TiF, Br substituting for F in a sheet, 1 in 18
functional: LDA
density of states N(E) averaged over approximately E_F ± 0.4 eV: 0.378 states/eV per atom

Al3 Ta2 Zn3 (#47), Ga-for-Zn substitution (Ga_Zn) (next to 4 Al, 4 Ta and 4 Zn), substitution level 1/12
functional: PBEsol
density of states N(E) averaged over approximately E_F ± 0.4 eV: 0.367 states/eV per atom

Au2 Ba1 Ga2 (#129), neutral Ba vacancy (V_Ba), 40-atom host supercell
functional: PBEsol
density of states N(E) averaged over approximately E_F ± 0.4 eV: 0.533 states/eV per atom

Ir2 La5 Sb1 (#69), neutral La vacancy (V_La) (3-fold site), 32-atom host supercell
functional: PBEsol
density of states N(E) averaged over approximately E_F ± 0.4 eV: 0.925 states/eV per atom

C27 Ca2 Ta25 (#166), far configuration
functional: r2SCAN
density of states N(E) averaged over approximately E_F ± 0.4 eV: 0.280 states/eV per atom

Al4 Mo1 Nb1 Ni2 (#115), neutral antisite Ni on the Al sublattice (Ni_Al) (next to 4 Al, 4 Nb and 4 Ni), 32-atom host supercell
functional: BEEF-vdW
density of states N(E) averaged over approximately E_F ± 0.4 eV: 0.821 states/eV per atom

Bi1 O2 Y2 (#139)
functional: BEEF-vdW
density of states N(E) averaged over approximately E_F ± 0.4 eV: 0.130 states/eV per atom

Fe8 Mn3 Si5 (#221)
functional: optB86b-vdW
density of states N(E) averaged over approximately E_F ± 0.4 eV: 0.675 states/eV per atom
spin polarization near the Fermi level: 80.33 %
largest on-site spin moment: 2.468 μ_B

Zr8N7 (C2/m), neutral N interstitial, 30-atom cell
functional: r2SCAN+SOC
density of states N(E) averaged over approximately E_F ± 0.4 eV: 0.331 states/eV per atom

Ag3 Pt1 (#139)
functional: LDA
density of states N(E) averaged over approximately E_F ± 0.4 eV: 0.298 states/eV per atom

Pd1 Pt2 Si2 (#127)
functional: LDA
density of states N(E) averaged over approximately E_F ± 0.4 eV: 0.181 states/eV per atom

D022 Pd₃In
functional: HISS
density of states N(E) averaged over approximately E_F ± 0.4 eV: 0.248 states/eV per atom